gaseous RhFCl (name: chlorofluororhodium) was studied in CCSD(T)//ωB97X-D3(BJ) (remark: not checked against measurements), where its vertical ionization energy equals 10.57 eV, its vertical electron affinity equals 2.92 eV, its adiabatic electron affinity equals 3.01 eV and its anion vertical detachment energy equals 3.24 eV. gaseous O2CH (name: the neutral radical of the formato ligand) was studied in B2GP-PLYP-D3(BJ)//ωB97X-D3(BJ) (remark: not checked against measurements), where its vertical ionization energy equals 12.00 eV, its adiabatic ionization energy (the cation is rearranged) equals 7.35 eV, its vertical electron affinity equals 3.31 eV and its anion vertical detachment energy equals 3.87 eV. Within B2GP-PLYP-D3(BJ)//ωB97X-D3(BJ), gaseous WEtCl5 (name: pentachloro(ethyl)tungsten) (remark: not checked against measurements) is found to have a vertical ionization energy of 9.84 eV, an adiabatic ionization energy (the cation is rearranged) of 7.42 eV, a vertical electron affinity of 3.26 eV, an adiabatic electron affinity of 3.57 eV and an anion vertical detachment energy of 3.74 eV. Within CCSD(T)//ωB97X-D3(BJ), gaseous SiH(NH2)2 (name: diamidohydridosilicon) (remark: not checked against measurements) is found to have a vertical ionization energy of 7.23 eV, an adiabatic ionization energy of 5.84 eV, a vertical electron affinity of 0.14 eV, an adiabatic electron affinity of 0.84 eV and an anion vertical detachment energy of 1.72 eV.